DFT results

| Formula | Case | Theory | Remark | Result |
|---|---|---|---|---|
| glassy InGaZnO4 | O atom (bonded to 2 In and 1 Ga; 3.31 Å from the defect) at an O vacancy (charge 0; the missing O was bonded to 1 In and 2 Ga; nearest metals Ga at 1.9 Å, In at 2.2 Å, Ga at 3.0 Å, In at 3.0 Å and Zn at 3.5 Å) | r2SCAN meta-GGA | such values missed their lab check; a learned potential made the glass; includes a lasting rearrangement of the glass | ¹⁷O C_Q 5.04 MHz; η (EFG) 0.37 |
| amorphous In-Ga-Zn oxide (In:Ga:Zn = 2:1:1) | O atom (bonded to 2 In, 1 Ga and 1 Zn; to 1 In, 1 Ga and 1 Zn without the defect; 4.00 Å from the defect) at interstitial H (charge -1; as a hydroxyl; nearest metals In at 2.6 Å, In at 2.7 Å, Zn at 2.8 Å, Ga at 2.8 Å and Zn at 3.2 Å) | HSE06 on r²SCAN geometries | such values missed their lab check; a learned potential made the glass; it may ionize in a larger cell; metals trap two of the electrons, and in HSE06 such forms are almost never as stable as charge +1 | ¹⁷O C_Q -2.90 MHz |
| amorphous In-Ga-Zn oxide (In:Ga:Zn = 3:1:2) | O atom (bonded to 2 In and 1 Ga; 3.60 Å from the defect) at interstitial H (charge +1; as a hydroxyl; nearest metals Zn at 2.5 Å, In at 2.5 Å, Zn at 2.7 Å, In at 2.8 Å and Ga at 3.5 Å) | r2SCAN meta-GGA | such values missed their lab check; a learned potential made the glass; includes a lasting rearrangement of the glass | ¹⁷O C_Q 5.23 MHz; η (EFG) 0.06 |
| amorphous InGaZnO_x (In/Ga/Zn molar ratio 10/1/1) | O atom (bonded to 4 In at 2.18 to 2.26 Å), defect-free, quenched sample 2 | HSE06 on r²SCAN geometries | such values missed their lab check; a learned potential made the glass | ¹⁷O C_Q 3.22 MHz |
| glassy In2O3 | O atom (bonded to 4 In; 2.67 Å from the defect) at an O vacancy holding two H (charge 0; as two H on metals; the missing O was bonded to 4 In; nearest metals In at 1.8 Å, In at 2.4 Å, In at 2.5 Å, In at 3.1 Å and In at 3.7 Å) | r2SCAN meta-GGA | such values missed their lab check; a learned potential made the glass | ¹⁷O C_Q 3.90 MHz; η (EFG) 0.17 |
| amorphous InGaZnO_x (In/Ga/Zn molar ratio 1/2/1) | O atom (bonded to 1 In and 2 Ga; to 1 In and 3 Ga without the defect; 3.58 Å from the defect) at interstitial H (charge -1; as a hydroxyl; nearest metals In at 2.6 Å, Ga at 2.6 Å, In at 2.6 Å, Ga at 2.9 Å and Ga at 3.3 Å) | r2SCAN meta-GGA | such values missed their lab check; a learned potential made the glass; metals trap two of the electrons, and in HSE06 such forms are almost never as stable as charge +1; includes a lasting rearrangement of the glass; the sign means little, as η is near 1 | ¹⁷O C_Q -4.94 MHz; η (EFG) 0.92 |
| amorphous InGaZnO_x (In/Ga/Zn molar ratio 1/3/6) | O atom (bonded to 1 Ga and 2 Zn; to 1 Ga and 3 Zn without the defect; 3.70 Å from the defect) at an O vacancy holding two H (charge +2; as one H on metal and a hydroxyl; the missing O was bonded to 1 In, 1 Ga and 1 Zn; nearest metals Ga at 2.1 Å, Zn at 2.5 Å, In at 2.7 Å, Zn at 3.3 Å and Ga at 3.5 Å) | HSE06 on r²SCAN geometries | such values missed their lab check; a learned potential made the glass | ¹⁷O C_Q 4.46 MHz |
| amorphous InGaZnO_x (In/Ga/Zn molar ratio 5/1/6) | O atom (bonded to 1 Ga and 2 Zn; 2.79 Å from the defect) at an O vacancy (charge +2; the missing O was bonded to 1 In, 1 Ga and 2 Zn; nearest metals In at 2.2 Å, Zn at 2.6 Å, Zn at 2.8 Å, Ga at 2.9 Å and Zn at 3.0 Å) | HSE06 on r²SCAN geometries | such values missed their lab check; a learned potential made the glass; the structure isn't a minimum in HSE06 | ¹⁷O C_Q -3.94 MHz |
| amorphous In-Ga-Zn oxide (In:Ga:Zn = 1:4:1) | O atom (bonded to 4 Ga at 1.95 to 2.08 Å), defect-free, quenched sample 2 | r2SCAN meta-GGA | such values missed their lab check; a learned potential made the glass | ¹⁷O C_Q 2.43 MHz; η (EFG) 0.84 |
| amorphous InGaZnO_x (In/Ga/Zn molar ratio 4/1/1) | O atom (bonded to 4 In; 2.92 Å from the defect) at interstitial H (charge +1; as a hydroxyl; nearest metals In at 2.7 Å, Ga at 2.7 Å, In at 2.7 Å, In at 2.8 Å and In at 2.9 Å) | HSE06 on r²SCAN geometries | such values missed their lab check; a learned potential made the glass | ¹⁷O C_Q 1.19 MHz |
| amorphous In-Ga-Zn oxide (In:Ga:Zn = 1:1:4) | O atom (bonded to 3 In and 1 Zn; 3.60 Å from the defect) at interstitial H (charge -1; as a hydroxyl; nearest metals Zn at 2.2 Å, Zn at 2.7 Å, In at 2.7 Å, Zn at 2.7 Å and Zn at 2.8 Å) | LAK on r²SCAN geometries | such values missed their lab check; a learned potential made the glass; it may ionize in a larger cell; metals trap two of the electrons, and in HSE06 such forms are almost never as stable as charge +1 | ¹⁷O C_Q -1.86 MHz |
| amorphous indium zinc oxide with an atomic In:Zn ratio of 1:1 | O atom (bonded to 2 In and 1 Zn; to 2 In and 2 Zn without the defect; 2.68 Å from the defect) at an O vacancy (charge 0; the missing O was bonded to 1 In and 3 Zn; nearest metals In at 1.7 Å, Zn at 1.7 Å, Zn at 1.7 Å, Zn at 2.6 Å and Zn at 3.3 Å) | HSE06 on r²SCAN geometries | such values missed their lab check; a learned potential made the glass | ¹⁷O C_Q 4.09 MHz |